{"compound": "tetragonal KBa3Sn2TaO10", "space_group": "P4/mmm", "method": "DFT (r2SCAN)", "area-weighted mean surface energy from the Wulff construction [J m-2]": 0.62, "largest {hkl} Wulff area fraction [%]": 62, "flatness of the equilibrium crystal habit": 3.21, "crystal elongation from the Wulff construction": 1}
{"compound": "rhombohedral Pt8Cu3Ag5(02-21)", "space_group": "R-3m", "method": "r2SCAN+rVV10", "surface energy γ [J m-2]": 1.91}
{"compound": "orthorhombic ZnZr6N4", "space_group": "Cmcm", "method": "DFT (r2SCAN)", "B0 [GPa]": 194}
{"compound": "Cd4Te2SeS", "space_group": "I-4", "method": "r2SCAN+rVV10", "cell volume per atom [Å³/atom]": 30.4}
{"compound": "AlB2-type manganese diboride(11-23)", "lab value": "MnB2 (P6/mmm): work function 4.14 eV (thermionic emission)", "method": "DFT (r2SCAN)", "work function [eV]": 4.70}
{"compound": "hexagonal Be3In2Si6O18", "space_group": "P6/mcc", "method": "DFT (r2SCAN)", "total magnetic moment per atom [Bohr magnetons per atom]": 0.00}
{"compound": "CuVO3", "space_group": "C2/m", "method": "hybrid DFT (HSE06)", "cell volume per atom [Å³/atom]": 14.2}
{"compound": "TiRuO4", "space_group": "Cmmm", "system": "(010) surface", "method": "DFT (r2SCAN)", "work function [eV]": 5.73}
{"compound": "rhombohedral Ba3MgCdSb2Te2", "space_group": "R3m", "system": "neutral point defect V_Te", "method": "r2SCAN+rVV10", "change in total supercell magnetisation on introducing a vacancy [Bohr magnetons]": 1}
{"compound": "tetragonal Cs2KYH6(103)", "space_group": "P4/mmm", "method": "DFT (r2SCAN)", "ionisation energy [eV]": 3.36}
{"compound": "trigonal Zr4PbC3Bi", "space_group": "P3m1", "method": "r2SCAN+rVV10", "total magnetic moment per atom [Bohr magnetons per atom]": 0.00}
{"compound": "Sc8Co12ZnSi3", "space_group": "P-3m1", "system": "(0001) surface", "method": "DFT (r2SCAN)", "surface energy γ [J m-2]": 1.86}
{"compound": "monoclinic Cu2HfI6(101)", "space_group": "P2_1/c", "method": "r2SCAN+D4", "surface energy γ [J m-2]": 0.19}
{"compound": "triclinic Hf6O11(CO3)", "space_group": "P-1", "method": "DFT-PBEsol", "formation energy [eV per atom]": -3.21}
{"compound": "LuHf2Pt3Sn2Bi", "space_group": "Imm2", "method": "HSE06 with spin-orbit coupling", "calculated electronic band gap [eV]": 0.88}
{"compound": "rhombohedral Sc4Zr3MoN8", "space_group": "R-3m", "method": "DFT (r2SCAN)", "total magnetic moment per atom [Bohr magnetons per atom]": 0.07}
{"compound": "BaPd", "space_group": "Pm-3m", "method": "DFT (r2SCAN)", "formation energy [eV per atom]": -0.51}
{"compound": "monoclinic Ce8Pt2ZrO20", "space_group": "C2/m", "method": "r2SCAN+U", "formation energy [eV per atom]": -3.32}
{"compound": "triclinic Cs2TeCl2F4", "space_group": "P-1", "method": "DFT (r2SCAN)", "total magnetic moment per atom [Bohr magnetons per atom]": 0.00}
{"compound": "tetragonal HfNTe(100)", "space_group": "P4/nmm", "method": "DFT (r2SCAN)", "remark": "perhaps lowered by a distortion", "surface energy γ [J m-2]": 0.24}
{"compound": "rhombohedral Fe2Ir3", "space_group": "R-3m", "method": "DFT (r2SCAN)", "B0 [GPa]": 275}
{"compound": "hexagonal strontium monoxide(10-11)", "space_group": "P6_3/mmc", "method": "DFT (r2SCAN)", "remark": "on (10−11), C next to Sr, H to O and Sr", "Ea(CH4(g) dissociative adsorption, r2SCAN) [eV]": 0.18, "dissociation barrier of adsorbed CH4 (r2SCAN) [eV]": 0.37, "transition-state energy ETS for dissociative adsorption of CH4 (r²SCAN) [eV]": 0.18}
{"compound": "triclinic NaMgAl13Te20", "space_group": "P1", "method": "r2SCAN+rVV10", "B0 [GPa]": 24}
{"compound": "GaSn2Bi", "space_group": "I-42d", "method": "r2SCAN+rVV10", "shear modulus [GPa]": 22, "Young's modulus (Y) [GPa]": 56}